Formula	System	Method	Remark	IR band intensity per simulation cell (electric field along the surface normal) [km/mol]
otherwise H-passivated (110) surface of Si	band of the umbrella of GeH3 bonded to Si (one mode per cell) at the reacting site before the step GeH3* → GeH* + H2(g) (at two bonded surface atoms (Si-GeH3 and Si-H)), cell area 1.3 nm²	r²SCAN+rVV10	not checked against measurements; this method's intensities are noisy on Si and Ge, and weak ones by twofold or more	80